DFT results

| Compound | Symmetry | Method | Theoretical band gap [eV] |
|---|---|---|---|
| Hf3ZrO8 | Amm2 | HSE06@PBE | 6.4 |